Computed values

Compound & Case & Functional & Remark & Oxygen-17 quadrupolar coupling C_Q [MHz] \\
\hline
low-density amorphous structure of InGaZnO$_4$ at 5.53 grams per cubic centimetre & O atom (bonded to 3 In and 1 Zn at 1.96 to 2.25 Å), melt-quench model no. 7, without defects & HSE06 on r2SCAN geometries & such values missed their lab check; a learned potential made the glass & 1.54 \\